mBEEF predicts that Cu2Ta3NbSb6 (space group Fmm2) has a density of states N(E) averaged over approximately EF ± 0.4 eV of 0.512 states/eV per atom and a mixing energy relative to CuNb2Sb3 and CuTa2Sb3 in the P-4m2 structure of -1.562 meV/atom.
v2-sregTM predicts that a neutral niobium antisite on the titanium site (NbTi) in TiTaNb2N4 (space group P4mm) (32-atom simulation cell) has a density of states N(E) averaged over approximately EF ± 0.4 eV of 0.431 states/eV per atom.
r2SCAN gives a neutral Cu-on-Sn antisite (site 1 of 3) in Ca2AgCu3Sn4 (space group P-4m2) (30-atom cell) a density of states N(E) averaged over approximately EF ± 0.4 eV of 0.392 states/eV per atom.
r2SCAN+rVV10 predicts that a cadmium-for-vanadium substitution (Cd_V) in CaV2O4 (space group Cmcm) (substituted fraction x = 1/12) has a density of states N(E) averaged over approximately EF ± 0.4 eV of 0.326 states/eV per atom, a spin polarisation near the Fermi level of 99.91 %, a total magnetic moment per cell of 21 μB and a highest spin magnetic moment among all atomic sites of 1.633 μB.
HSE03 predicts that Mo3B2 (space group P4/mbm) has a density of states N(E) averaged over approximately EF ± 0.4 eV of 0.417 states/eV per atom.
HSE06 predicts that Pd3B (space group Pnma) has a density of states N(E) averaged over approximately EF ± 0.4 eV of 0.285 states/eV per atom.
HSE03 gives a gold-for-ruthenium substitution (AuRu) (4-fold site) in MgRu6As4 (space group P-6m2) (substituted fraction x = 1/18) a density of states N(E) averaged over approximately EF ± 0.4 eV of 0.397 states/eV per atom.
AM05 gives neutral carbon in an interstitial position (C_i) in Au2Cu2Sn3Bi (space group P3m1) (32-atom simulation cell) a density of states N(E) averaged over approximately EF ± 0.4 eV of 0.388 states/eV per atom.